Computed values

Formula	Space group	Case	Functional	Remark	Result
CoP2	No. 14	-	rev-vdW-DF2	not checked against measurements	harmonic free energy of formation at 200 °C (from solid Co and black phosphorus) -0.552 eV/atom; harmonic free energy of formation at 300 °C (from solid Co and black phosphorus) -0.545 eV/atom; harmonic free energy of formation at 400 °C (from solid Co and black phosphorus) -0.538 eV/atom
H at an interstitial site in amorphous In-Zn oxide (In:Zn = 2:1 at. ratio)	-	168-atom sample no. 6	r²SCAN + transition-state theory	a learned potential made the glass; the activation energy is too high, to judge by measurements	activation energy of the defect's diffusivity (charge +1, 100 to 400 °C) 1.00 eV; log10 of the diffusivity's Arrhenius prefactor in cm²/s (charge +1, 100 to 400 °C) -1.7
CHCCHCHCCH adsorbed on W(110)	-	-	rev-vdW-DF2	this method missed its lab check	adsorption energy (negative if bound) -8.61 eV; formation energy (against CH4(g) and H2(g)) 2.79 eV
amorphous SiOCN containing 11 atomic percent hydrogen (modeled as Si40O40N18C10H14)	-	one N2 molecule, at one cell's lowest site, centred 2.78 Å from the nearest atom of the undisturbed glass, closest contact N to H 2.70 Å	r²SCAN+rVV10	not checked against measurements; the glass is a bond-switching model; for the intact gas, which may also react with the glass	solution energy (from the free gas, negative if bound) -0.28 eV; zero-point correction to the solution energy 0.02 eV
isolated neutral Se–Bi diatomic system	-	lowest electronic state found, classical scattering by the repulsive part of the potential, by centre-of-mass energy	scalar-relativistic Hartree-Fock	not checked against measurements	momentum-transfer cross section (at 100 eV) 5.39 Å²; momentum-transfer cross section (at 300 eV) 3.43 Å²; momentum-transfer cross section (at 1000 eV) 1.95 Å²; momentum-transfer cross section (at 3000 eV) 1.06 Å²
Al(CH3)2Cl* + RhF6* -> Al(CH3)2ClF* + RhF5* on Al/Rh-terminated RhAl (110)	-	-	RPBE//rev-vdW-DF2	this method puts whole depositions too far uphill	reaction energy (each species adsorbed separately) -3.70 eV
an isolated pair of neutral Fe and Ru atoms	-	lowest electronic state found, head-on collision, by centre-of-mass energy	scalar-relativistic LDA	not checked against measurements	distance of closest approach (at 1000 eV) 0.598 Å; distance of closest approach (at 3000 eV) 0.4206 Å
Nb(110) at a terrace loading of 3.3 Cl/nm²	-	etch step *NbCl2 + *Cl → NbCl3(g) (the Nb is an adatom, and takes Cl from the terrace), 1.23 nm² cell	RPBE//r²SCAN+rVV10	not checked against measurements; the open-shell product is less sure	reaction energy (to the separated products) 3.35 eV; desorption energy of the gaseous product 2.98 eV; desorption energy of the gaseous product (from its lowest adsorbed form found) 3.09 eV